Computed values

[LAK] La on Hf's site in a stack of amorphous HfO2 between Ru(0001) electrodes, 2.6 Å from the outermost atomic plane of the electrode at interface 1, coordinated by 5 O and 3 Ru, 10.5×10¹³ cm⁻² (remark: one site in one model; includes a wider rearrangement of the stack; far spins add noise; not checked against measurements): energy to form the defect with electrons exchanged at the electrode Fermi level and atoms with dhcp lanthanum and hcp hafnium = -0.12 eV
[r2SCAN+rVV10] gaseous triphenylbismuth (BiPh3), Bi atom (bonded to 3 C), one molecule in free space: Bi-C bond distance = 2.25 Å
[r2SCAN+rVV10] one-third dissociated H2S monolayer on zinc-blende ZnS(110) (one molecule per surface Zn, fragments SH and H), band of the S-H stretch of SH bonded to Zn (mixed with the S-H stretch of SH2 bonded to Zn; the higher in wavenumber of 2 such; one mode per cell), lateral cell size 1.2 nm²: avg. bond length (stretching bonds) = 1.345 Å, Cartesian force constant of the bonded pair projected onto the bond axis = 24.9 eV/Å², proportion of the band due to the named motion = 74 %
[HSE06] polar o-HfO2 (Pca21) with 12.5% La on the cation sublattice in adjacent-site clusters and 3.12% compensating vacancies on the O sublattice, Hf28La4O62 supercell, cell shape and volume relaxed to zero stress (remark: not checked against measurements; the polar phase is strongly distorted): orientationally averaged ε_∞ = 4.33
[harmonic transition-state theory on r2SCAN+rVV10//rev-vdW-DF2] reaction Rh(hfac)(CO)2* → Rh(hfac)(CO)* + CO* on Rh(211), hfac: hexafluoroacetylacetonate (remark: the same calculation in rev-vdW-DF2 missed its lab check on barriers; the slab's lower magnetic state isn't used): log10(k_f/s⁻¹) at 200 °C = 12.3, log10(k_f/s⁻¹) at 300 °C = 12.3, log10(k_f/s⁻¹) at 400 °C = 12.2, 300 °C reverse rate constant per site at unit coverages, log10(k/s⁻¹) = 7.8, log10 of the probability of reaction per surface impingement from the gas at 300 °C = 0.0
[ωB97M-V//ωB97X-D3(BJ)] electron-impact ion-pair formation from gas-phase IrH(CO)2 giving Ir(CO)2⁺ and H⁻ (remark: not checked against measurements; a ground state's spin is unsure): reaction threshold energy from thermochemistry at 0 K = 10.38 eV
[r2SCAN on HSE06 geometries] silicon, platinum interstitial, charge +1, spin 1/2, about C2h symmetry, nucleus: Pt with 6 Si at 2.38 to 2.43 Å, part of the defect, 2.38 Å from the atom with the most spin (remark: transition-metal guests' couplings missed their lab check; probably depends on the cell's size; much of the isotropic part may be the PAW potential's error; the orbital term is left out, and may be large; in a test radical the isotropic part was over 25% off the all-electron value): isotropic ¹⁹⁵Pt hyperfine coupling constant A_iso = -168 MHz
[PBEsol] interstitial N in a stack of amorphous HfO2 between TaN(001) electrodes with 4.8 more O per nm², 1.6 Å from the electrode's outer plane at interface 1, 8.0×10¹³ per cm² (remark: one site in one model; not checked against measurements): formation energy at the Fermi energy of the electrode, using the N2 molecule as the chemical potential reference = 0.45 eV
[harmonic transition-state theory on RPBE//rev-vdW-DF2] reaction EtCpH* → (EtCp)* + H* on Al/Ni-terminated NiAl(110), EtCpH: 1-ethylcyclopentadiene (remark: the reactant is unbound in this method, so this means little): log10(k_f/s⁻¹) at 200 °C = 9.0, log10(k_f/s⁻¹) at 300 °C = 9.8, log10(k_f/s⁻¹) at 400 °C = 10.4
[PBEsol + non-self-consistent spin-orbit coupling on rescaled r2SCAN geometries] platinum silicide (Pnma, no. 62), isolated [100] nanowire with a diameter of 0.64 nm, made, 12 atoms per unit cell, composition Pt6Si6, T = 300 K, transport along the wire axis (remark: not checked against measurements; partly reconstructed from the ideal cut): ballistic quantum conductance at ΔE_F = -0.2 eV = 1.50 G₀, ballistic quantum conductance at ΔE_F = -0.1 eV = 0.453 G₀, ballistic quantum conductance at ΔE_F = +0.1 eV = 0.333 G₀, ballistic quantum conductance at ΔE_F = +0.2 eV = 1.57 G₀
[r2SCAN ΔSCF] indium phosphide, magnesium incorporated on the indium sublattice, charge -1, atom: P with 1 Mg at 2.51 Å and 3 In at 2.53 Å, 2.5 Å from the defect (remark: such values missed their lab check, which had only other elements; one k-point can split like atoms by about 0.3 eV): P 2p binding energy shift with respect to the pristine bulk = -0.59 eV, initial-state component of the phosphorus 2p XPS chemical shift, referenced to the defect-free host = -0.69 eV, final-state term of the P 2p CLS (referenced to the defect-free bulk) = 0.10 eV
[rev-vdW-DF2] adsorbed cyclo-CH2CH2CH2CH2CH2CH2CH2CH on the (111) surface of copper (remark: this method missed its lab check): ΔE_form (ref. CH4(g) and H2(g)) = 6.09 eV
[HSE06] wurtzite-type Al0.67Sc0.33N with calcium substituted on 2.08% and silicon on 2.08% of the cation sites, zero stress, one Al30Sc16SiCaN48 special quasirandom structure (SQS): longitudinal wave velocity along the c axis at constant electric displacement = 8.80 km s⁻¹
[r2SCAN] non-crystalline InGaZnO4, In atom (bonded to 6 O; 3.95 Å from the defect) at interstitial H (charge -1; as H on metal; nearest metals Zn at 1.6 Å, Zn at 1.7 Å, In at 3.2 Å, In at 3.2 Å and Ga at 3.3 Å) (remark: such values missed their lab check, which had only other elements; a learned potential made the glass; usually not the lowest form at this charge; the sign means little, as η is near 1): ¹¹⁵In quadrupolar coupling constant C_Q = 84 MHz, asymmetry parameter η of the electric field gradient tensor = 0.99
[HSE06 ΔSCF on r2SCAN+rVV10 geometries] amorphous Si3N4 bearing 4.3 NH2 groups and 4.3 NH groups per square nanometer, Hf atom (bonded to 4 Br, and to 2 N of the surface) of intact adsorbed HfBr4, surface coverage 0.86 nm⁻² (remark: not checked against measurements; one small patch, and a learned potential made the glass; the surface is metastable, as it has a lower form; at best metastable, as a reacted form is lower; less sure, as electrons probably drifted into a level that the hole pulls down; less sure for a transition metal in a compound): ΔBE(Hf 4f7/2) vs. gas-phase HfBr4 (reference Hf bonded to 4 Br) = -2.75 eV
[rev-vdW-DF2] surface reaction Al(CH3CH(CH2)CH3)3F(ads) → Al(CH3CH(CH2)CH3)3(ads) + F(ads) on RhAl(110) with mixed Al/Rh termination: TS Al···F distance (bond cleavage) = 2.79 Å, imaginary frequency of the transition state (magnitude, rigid slab) = 54 cm-1, net atomic Bader charges summed over the adsorbate in the transition state = -0.84 e, zero-point energy correction to the forward activation energy = -0.07 eV
[PBE0-D3(BJ)] gaseous TaCl4(acac), acac: acetylacetonato: shortest center-to-ligand Ta-Cl distance = 2.292 Å, longest Ta–Cl distance from central atom to ligand = 2.332 Å, distance from the central Ta to the ligand O atom = 2.044 Å, q(Ta) of the central atom, IAO = 1.46 e, QTAIM charge on the central Ta = 2.81 e
[CCSD(T)//ωB97X-D3(BJ)] gas-phase ion-pair formation e⁻ + SbH2(OEt) → SbH2⁻ + OEt⁺ (rearranged) + e⁻ (remark: not checked against measurements): reaction threshold energy from thermochemistry at 0 K = 7.79 eV
[optB88-vdW//rev-vdW-DF2] reaction Ru(PhEt)(chd)* → Ru(chd)* + PhEt* on Ru(0001) precovered with 10.1 H per nm², 1.59 nm² cell, PhEt: ethylbenzene, chd: 1,3-cyclohexadiene (remark: the same calculation in rev-vdW-DF2 missed its lab check on clean surfaces' barriers; the search may have missed a lower arrangement of the layer; the path may rise further; only an estimate, as no saddle converged): E_TS − E_IS, with the adsorbed reactant as initial state = 1.28 eV
[r2SCAN-D4//ωB97X-D3(BJ)] gas-phase electron-impact dissociative ionization Al(CF3) + e⁻ → CF3⁺ + Al + 2e⁻ (remark: not checked against measurements): reaction threshold energy from thermochemistry at 0 K = 11.89 eV
[HSE06] F on O's site in amorphous Ga-Zn oxide (Ga:Zn = 1:5), at an O site originally bonded to Zn at 1.89 Å, Zn at 1.94 Å, Zn at 1.96 Å, Zn at 2.19 Å (remark: a learned potential made the glass; not checked against measurements; one site in one model; the ion has left its site, so it's more like an interstitial near a neutral vacancy): charge-state transition level (1+/1-) under the CBM = -0.17 eV
[ωB97M-V//PBE0-D3(BJ)] gas-phase reaction Mg(mmp)2 → Mg(mmp) + mmp, mmp: 1-methoxy-2-methyl-2-propoxo (remark: not checked against measurements): bond dissociation energy at 298 K (as an enthalpy) = 495.7 kJ/mol, Gibbs energy change on reaction at 298 K and 1 bar = 431 kJ/mol, Gibbs energy change on reaction at 500 K and 1 bar = 385 kJ/mol, Gibbs energy change on reaction at 700 K and 1 bar = 338 kJ/mol
[r2SCAN+rVV10] single Au adatom on a free-standing pristine 1H-MoSe2 monolayer, as adsorbed (remark: this method missed its lab check): distance from the sheet's mid-plane = 3.71 Å
[HSE06-D3(BJ)//r2SCAN+rVV10] OH-terminated amorphous Al2O3 (7.2 OH nm⁻²), reaction [C5H7O2]* + MoO2Cl2 → Cl* + [C5H7O2]MoO2Cl* at a full inhibitor layer of acetylacetone (enol) (bound by Hacac + OH* → C5H7O2* + H2O; 3.6 per nm²), lateral cell area: 1.11 nm² (remark: not checked against measurements; from a constrained structure, not a true saddle; one patch of a glass that a learned potential made; the slab has a lower form): apparent activation energy relative to the separated reactants = 0.81 eV, energy barrier with respect to the adsorbed state = 1.27 eV
[r2SCAN+rVV10] wurtzite GaN doped with 50% Sc on the cation sites, (0001) epitaxial film, +2% biaxial strain, alloy modeled by one Ga24Sc24N48 SQS: effective coordination number of gallium = 4.0, mean Ga bond length = 1.976 Å, effective coordination number of scandium = 4.1, mean Sc bond length = 2.110 Å, effective coordination number of nitrogen = 3.9, mean N bond length = 2.033 Å
[optB88-vdW//rev-vdW-DF2] surface dissociation step CHOH* + * → COH* + H* on Al/Co-terminated CoAl(110) (remark: not checked against measurements): ΔE_r (each adsorbed species calculated separately) = -0.88 eV
[RPBE on rescaled r2SCAN geometries] titanium nitride (Fm-3m, no. 225), isolated [100] nanowire with a diameter of 1.19 nm, made, 50 atoms per unit cell, composition Ti25N25 (remark: this method missed its lab check on elements' work functions): work function = 2.74 eV
[RPBE//rev-vdW-DF2] SiBr4* → SiBr3* + Br* on the Si-terminated tetragonal WSi2(112) surface (remark: the reactant is unbound in this method, so this means little): E_TS − E_IS, with the adsorbed reactant as initial state = 0.40 eV
[HSE06 on r2SCAN geometries] amorphous phase of In-Ga-Zn-O with 5:1:6 cation stoichiometry, In atom (bonded to 4 O and 1 H; to 4 O without the defect; 1.87 Å from the defect) at an O vacancy holding two H (charge +2; as one H on metal and a hydroxyl; the missing O was bonded to 2 In and 1 Ga; nearest metals Ga at 1.7 Å, In at 2.1 Å, Zn at 3.2 Å, In at 3.3 Å and Zn at 3.4 Å) (remark: such values missed their lab check, which had only other elements; a learned potential made the glass): ¹¹⁵In quadrupolar coupling constant C_Q = -230 MHz
[harmonic transition-state theory on optB88-vdW//rev-vdW-DF2] the reaction Ta(CH3)3(NH3)Cl2* → Ta(CH3)2(NH3)Cl2* + CH3* on N-terminated ε-TaN(10-11) (remark: the same calculation in rev-vdW-DF2 missed its lab check on barriers; the barrier may be far too high, as the path may not begin at the reactant's lowest pose): log10(k_f/s⁻¹) at 200 °C = 7.0, log10(k_f/s⁻¹) at 300 °C = 8.2, log10(k_f/s⁻¹) at 400 °C = 9.0, 300 °C reverse rate constant per site at unit coverages, log10(k/s⁻¹) = -6.5
[ωB97M-V//ωB97X-D3(BJ)] gas-phase dissociative ionization e⁻ + TiCl(OMe)2 → Ti(OMe)2⁺ + Cl + 2 e⁻ (remark: not checked against measurements): reaction threshold energy from thermochemistry at 0 K = 11.25 eV
[r2SCAN+rVV10] initially bare Pt(110), after adsorbing 18.4 Cl per nm², 0.87 nm² cell (remark: a rebuilt layer, which a real surface needn't reach; its electronic state is in doubt; r2SCAN+rVV10's magnetism here may be an artefact): average Bader charge on added Cl atoms coordinated to 2 Pt = -0.32 e, mean length of the Cl-Pt bonds formed by added Cl with Pt coordination number 2 = 2.342 Å